Calculated properties

r2SCAN with HSE06 band edges gives a tungsten-for-gallium substitution (WGa) in monoclinic ordered Ga0.125Al0.875N (Cm, #8) (ordered compound, μi set to the pure elements) (remark: not checked against measurements) a defect formation energy at mid-gap of 3.26 eV and a thermodynamically stable charge state at EF = E_VBM + Eg/2 of 1 e.
DFT-HSE06 predicts that a chlorine interstitial defect (Cl_{i}) in elemental silicon (Si) (chemical potentials referenced to the elemental phases) (remark: a lower state may be missing; not checked against measurements) has a defect formation energy at mid-gap of 2.18 eV, a thermodynamically stable charge state at EF = E_VBM + Eg/2 of 1 e and a charge-state +1 formation energy (EF at the VB maximum) of 1.61 eV.